Computed values

HISS run on N on O's site in amorphous In-Zn oxide (In:Zn = 2:1), at an O site originally bonded to In at 2.11 Å, In at 2.14 Å, In at 2.16 Å, Zn at 2.39 Å (remark: a learned potential made the glass; not checked against measurements, and a related check on crystals missed; a single hole may be bound too weakly; one site in one model) finished: effective electron–electron correlation energy U = 0.63 eV
TASK run on O interstitial near the amorphous Al₂O₃/amorphous InGaZn₄O₇ interface, d = 5.4 Å from interface 2 into a-Al₂O₃, bonding: 1 O (q = +2), 4 Al (q = -2) (remark: one site in one model; the defect moves or rebonds away from this site; its depth differs with its charge; the same calculation in HSE06 missed its lab check) finished: spacing of the (q/q−1) and (q+1/q) charge transition levels, U_eff = ε(q/q−1) − ε(q+1/q), at q = 0 = 0.98 eV
HSE06 (relaxed in HSE06) run on N occupying the oxygen site in underdense a-InGaZnO₄ (ρ = 4.75 g cm⁻³), O site with Ga–O = 1.86 Å and Zn–O = 1.96, 2.00, 2.07 Å before defect formation (remark: a learned potential made the glass; not checked against measurements, and a related check on crystals missed; one site in one model) finished: effective electron–electron correlation energy U = 0.43 eV
HISS run on (O₂)_i in a-GaZnO (Ga:Zn = 2:1), next to a cavity, relaxed structure at charge 0: triplet O₂ bound to Zn through one O at 2.34 Å, second O not metal-bound (remark: a learned potential made the glass; not checked against measurements, and a related check on crystals missed; one site in one model; includes a lasting rearrangement of the glass) finished: effective electron–electron correlation energy U = 0.71 eV
TASK run on O interstitial near the amorphous SiO₂/amorphous InGaZnO₄ interface, within amorphous InGaZnO₄, 1.1 Å off interface 2, attached to 3 In in charge state q = +2, to 1 Ga and 2 Zn in charge state q = -2 (remark: one site in one model; the defect moves or rebonds away from this site; not converged with the cell's size; the same calculation in HSE06 missed its lab check) finished: spacing of the (q/q−1) and (q+1/q) charge transition levels, U_eff = ε(q/q−1) − ε(q+1/q), at q = +1 = 0.24 eV, spacing of the (q/q−1) and (q+1/q) charge transition levels, U_eff = ε(q/q−1) − ε(q+1/q), at q = -1 = -0.04 eV
HSE06 run on oxygen interstitial (O_i) in amorphous In-Ga oxide with In:Ga = 3:1, peroxo site, q = 0 geometry: d(O–Ga) = 1.95 Å, d(O–In) = 2.22 Å, d(O′–Ga) = 1.93 Å, d(O′–In) = 2.33 Å (remark: a learned potential made the glass; not checked against measurements, and a related check on crystals missed; a single hole may be bound too weakly; one site in one model) finished: effective electron–electron correlation energy U = -0.80 eV
HSE06 (relaxed in HSE06) run on N on O's site in amorphous In-Ga-Zn oxide (In:Ga:Zn = 1:1:4), at an O site originally bonded to Zn at 1.97 Å, Zn at 1.97 Å, In at 2.08 Å, In at 2.48 Å (remark: a learned potential made the glass; not checked against measurements, and a related check on crystals missed; one site in one model) finished: effective electron–electron correlation energy U = -0.33 eV
HISS run on Si dangling bond (backed by three Si) near the interface of HfO2/nitrided SiO2 on Si(001), 0.5 Å into the silicon from its lower (001) interface with SiO₂ (interface 4) (remark: one site in one model; the same calculation in HSE06 failed its lab check) finished: spacing of the (q/q−1) and (q+1/q) charge transition levels, U_eff = ε(q/q−1) − ε(q+1/q), at q = 0 = 1.16 eV
r²SCAN run on V_Si near the fully strained Si₀.₇₅Ge₀.₂₅/Si(001) heterointerface, depth 3.4 Å in Si (interface 1), site coordinated by 4 Si (remark: one site in one model; a nearby site is lower; a lower state of another sort isn't counted; the same calculation in HSE06 missed its lab check) finished: spacing of the (q/q−1) and (q+1/q) charge transition levels, U_eff = ε(q/q−1) − ε(q+1/q), at q = +1 = 0.10 eV, spacing of the (q/q−1) and (q+1/q) charge transition levels, U_eff = ε(q/q−1) − ε(q+1/q), at q = 0 = 0.43 eV, spacing of the (q/q−1) and (q+1/q) charge transition levels, U_eff = ε(q/q−1) − ε(q+1/q), at q = -1 = 0.13 eV
HSE06 run on O vacancy near the Al₂O₃/4H-SiC(0001) interface, 4H-SiC(0001̄)/a-Al₂O₃, C face, interface 2, 5.3 Å into a-Al₂O₃, site coordinated by 3 Al (remark: one site in one model; not converged with the cell's size; a lower structure may be missing; this method missed its lab check) finished: spacing of the (q/q−1) and (q+1/q) charge transition levels, U_eff = ε(q/q−1) − ε(q+1/q), at q = +1 = -0.95 eV
HSE06 (relaxed in HSE06) run on N_O in amorphous In-Ga-Zn-O (In:Ga:Zn = 5:1:6), on the oxygen site formerly bound to zinc at 2.02 and 2.24 Å and to indium at 2.14 and 2.36 Å (remark: a learned potential made the glass; not checked against measurements, and a related check on crystals missed; one site in one model) finished: effective electron–electron correlation energy U = -0.54 eV
DD-PBE0 run on oxygen interstitial (O_i) in amorphous In-Zn oxide with In:Zn = 1:1, at a site where it rests at charge 0 as a peroxide ion, with O bonded to Zn at 1.99 Å, Zn at 2.16 Å, In at 2.21 Å, and O bonded to Zn at 2.12 Å, Zn at 2.19 Å, In at 2.30 Å (remark: a learned potential made the glass; not checked against measurements, and a related check on crystals missed; a single hole may be bound too weakly; one site in one model) finished: effective electron–electron correlation energy U = -0.62 eV